DFT results

crystal & system & theory & remark & result \\
\hline
clean molybdenum (110) surface & reaction [C4H9S]* + Mo(MeCp)(CO)2(NO) → [C4H9S]Mo(MeCp)(CO)(NO)* + CO (Mo(MeCp)(CO)2(NO) = dicarbonyl(methylcyclopentadienyl)(nitrosyl)molybdenum) at a full inhibitor layer of butanethiol (bound by BuSH → C4H9S* + ½ H2; 5.9 per nm²), 1.54 nm² supercell & optB88-vdW//r2SCAN+rVV10 & not checked against measurements; from a constrained structure, not a true saddle & apparent activation energy relative to the separated reactants 4.98 eV; energy barrier with respect to the adsorbed state 5.56 eV \\
amorphous Al2O3 with 7.2 OH per nm² & reaction O-H* + MoO2Cl2 → O-MoO2Cl* + HCl at a full inhibitor layer of methanesulfonic acid (bound by MeSO3H + OH* → CH3SO3* + H2O; 3.6 per nm²), less one molecule per cell,, 1.11 nm² cell & HSE06-D3(BJ)//r2SCAN+rVV10 & not checked against measurements; one patch of a glass that a learned potential made; the slab has a lower form & apparent activation energy relative to the separated reactants -0.12 eV; energy barrier with respect to the adsorbed state 1.23 eV; reaction energy from the separated reactants to the separated products -0.32 eV \\
clean tungsten (110) surface & reaction Zr(NMe2)4 → C8H23N4Zr* + H* (by C-H scission; Zr(NMe2)4 = tetrakis(dimethylamido)zirconium) at a full inhibitor layer of aniline (bound by aniline → C6H6N* + ½ H2; 2.0 per nm²), less one molecule per cell,, 1.48 nm² supercell & r2SCAN+rVV10 & not checked against measurements; from a constrained structure, not a true saddle & apparent activation energy relative to the separated reactants -2.47 eV; energy barrier with respect to the adsorbed state 0.20 eV; shift of the transition-state energy by the inhibitor, inhibited less uninhibited surface, each at its best site 1.31 eV \\
low-density amorphous SiO$_{2}$ network & reaction Si-O + HF → Si-F + H-O of one molecule with one Si-O bond, attack at the Si of one SiO4 unit, 1.63 Å bond picked for low final-state energy, leaving O shared by 2 Si with a bridging angle of 160° & rev-vdW-DF2 on r2SCAN+rVV10 geometries & barely checked against measurements; the glass is a bond-switching model; probably about 0.2 eV too low, to judge by coupled cluster on molecules & barrier height ΔE‡ relative to the infinitely separated molecule and glass 0.57 eV; energy barrier relative to the most stable pre-reaction complex at the bond 0.96 eV \\